Calculated properties

Crystal & Symmetry & Theory & Mean atomic volume [A^3/atom] \\
\hline
tetragonal VYSe4 & I4_1/a, no. 88 & HSE06 & 25 \\
tetragonal SnRaLiNaSe4 & I-4, no. 82 & r²SCAN & 29 \\